First-principles data

formula, symmetry, functional, remark, result
monoclinic Na2CeAcS4, P2/m, r2SCAN+rVV10, -, local magnetic moment on Ce 1.00 Bohr magnetons
trigonal Rb2Sn2Ge2O7, P-3m1, r2SCAN shifted to the HSE06 gap, -, long-wavelength refractive index 1.89; ε∞ 3.56; optical constant n at 589 nm 1.95; birefringence Δn at long wavelengths 0.095; birefringence Δn at 589 nm 0.131; νd 17
tetragonal La2Ni3InGe4, P-4m2, DFT-r2SCAN, -, mean La Bader volume 21.2 Å3; mean Ni Bader volume 15.2 Å3; mean In Bader volume 19.6 Å3; mean Ge Bader volume 19.2 Å3
hexagonal NbRhAl, P6_3/mmc, DFT-r2SCAN, "metallic, and in good metals electrons carry most of the heat", B/G 3.18; longitudinal sound velocity vL 5.86 km s⁻¹; transverse sound velocity 2.76 km s⁻¹; mean sound velocity vm 3.10 km s⁻¹; Debye temperature TD 373 K; minimal lattice thermal conductivity (k_min) 1.0 W/mK
orthorhombic Y6RuCu5, Cmmm, DFT-r2SCAN, -, Bader partial charge averaged over Y sites 1.51 e; Bader partial charge averaged over Ru sites -2.08 e; Bader partial charge averaged over Cu sites -1.40 e
triclinic C9H11Br2NO2, P-1, r2SCAN+rVV10, -, formation energy from the elements -0.20 eV/atom
rhombohedral Hf3NbSe8, R-3m, r2SCAN+rVV10, -, mean atomic volume 25.1 Å^3/atom
tetragonal CaAg2NpS4, I-4m2, DFT-r2SCAN, -, E above hull 23 meV atom⁻¹; energy of cohesion 4.35 eV/atom; theoretical density 5.86 g/cm^3; E_form (SOC) -1.339 eV/atom
monoclinic RhPtZn, Pm, DFT-r2SCAN, -, unscreened free-electron (Drude) plasma energy 5.73 eV; minimum unscreened plasma energy over polarizations 4.79 eV; lowest plasmon energy ħω_pl 21.93 eV; −ε1/ε2 at 633 nm 0.67; percentage of solar radiation absorbed by an opaque slab 29 %; daylight transmittance of a 10 nm film 22 %
hexagonal Li10N3At, P-6m2, DFT-r2SCAN, -, electron effective mass mn* (density of states) 0.55 m_0; CB effective density of states at 300 K 1e+19 cm⁻³; CB1–CB2 separation 1.27 eV; hole effective mass mp* 1.9 m_0; effective hole mass for density of states calculations 2.7 m_0; effective valence band density of states (300 K) 1.1e+20 cm⁻³
CuGaICl3, P1, r2SCAN+rVV10, -, electron effective mass mn* (density of states) 0.52 m_0; CB effective density of states at 300 K 9.4e+18 cm⁻³; CB1–CB2 separation 1.84 eV; hole effective mass mp* 5.7 m_0; effective hole mass for density of states calculations 9.7 m_0; effective valence band density of states (300 K) 7.6e+20 cm⁻³
monoclinic ordered PdTe0.5Se1.5, C2/m, r2SCAN+rVV10, -, Vzz(Te) 9.62 ×10²¹ V/m²; asymmetry parameter of the electric field gradient at Te 0.33
tetragonal Fr2NbSCl5, I4mm, r2SCAN+rVV10, -, formation energy from the elements -1.90 eV/atom
tetragonal AcAl2AmO6, P4_2/ncm, DFT-r2SCAN, -, Bader partial charge averaged over Al sites 2.59 e; Bader partial charge averaged over Ac sites 2.27 e; Bader partial charge averaged over Am sites 2.08 e; Bader partial charge averaged over O sites -1.59 e
tetragonal WNi12In3, P4/mmm, DFT-r2SCAN, -, smallest nickel–nickel separation d_min 2.50 Å; W–Ni nearest-neighbor distance 2.50 Å; Ni–In nearest-neighbor distance 2.59 Å
rhombohedral Rb3La3USe8, R-3m, r2SCAN+rVV10, -, ab-plane hole mass 13 m_0
monoclinic C9H14Cl6N2O4, P2_1, r2SCAN+rVV10, -, formation energy from the elements -0.44 eV/atom
tetragonal TiV4Mn5, P4/mmm, DFT-r2SCAN, -, plasma frequency 3.69 eV; rms band velocity at the Fermi level 3.85 ×10⁵ m/s; product of resistivity and mean free path 15.8 ×10⁻¹⁶ Ω m²; smallest intraband plasma frequency 3.47 eV; Drude plasma energy (maximum over directions) 3.80 eV; product of resistivity and electron mean free path along the most favourable axis 14.4 ×10⁻¹⁶ Ω m²
tetragonal La4Ge2Bi, I-42d, DFT-r2SCAN, -, volume magnetization μ0M 0.038 T; Fermi-level spin polarization 33 %
triclinic C18H12ClN5, P-1, r2SCAN+rVV10, -, formation energy from the elements 0.05 eV/atom
monoclinic CuMo2O7, P2/c, r2SCAN+U, -, number of 3d electrons per copper atom in filled states 9.1; centre of gravity of the occupied Cu 3d states with respect to the top of the valence band -3.02 eV; number of 4d electrons per molybdenum atom in filled states 3.3; centre of gravity of the occupied Mo 4d states with respect to the top of the valence band -3.88 eV; number of 2p electrons per oxygen atom in filled states 4.8; centre of gravity of the occupied O 2p states with respect to the top of the valence band -2.32 eV
tetragonal Ca2FeAlPO3, P4/nmm, DFT-HSE06, -, smallest principal electron effective mass 0.55 m_0; largest principal electron effective mass 6.6 m_0; electron effective mass mn* (density of states) 0.99 m_0; CB effective density of states at 300 K 2.5e+19 cm⁻³; hole effective mass mp* 0.67 m_0; minimum hole effective mass over all directions 0.44 m_0
tetragonal CaLa2GeN, P4/mmm, DFT-r2SCAN, -, elastic stiffness constant C11 156 GPa; elastic stiffness constant C12 35.9 GPa; elastic stiffness constant C13 36.5 GPa; elastic stiffness constant C33 130 GPa; elastic stiffness constant C44 46.0 GPa; elastic stiffness constant C66 33.8 GPa
rhombohedral RbEuS2, R-3m, r2SCAN+rVV10, -, "volume dependence of the magnetic moment, ∂ln m/∂ln V 0.12; bulk modulus −V(∂P/∂V) 40.9 GPa"